First-principles data

Crystal  Symmetry  Theory  Near-Fermi-level density of states (DOS, window half-width ≈ 0.4 eV) [states/eV per atom]
Mg3Pt3Zn2  P6_3/mcm  GAM  0.374